First-principles data

PBE predicts that orthorhombic ordered Mg$_{0.5}$Zn$_{0.5}$ (#51) (remark: doubtful) has a minimum optical phonon frequency ω$_{min}$ at the Γ point (imaginary modes negative) of 71.15 cm⁻¹.
r2SCAN gives monoclinic CdMgO$_3$Zn (#4) (under biaxial strain of +3% in the (001) plane, other dimensions fixed) a m$_h$* (harmonic average over directions) of 0.831 m0, an E(ε) − E(0) of 20.42 meV/atom and an average in-plane stress (tensile positive) of 7.970 GPa.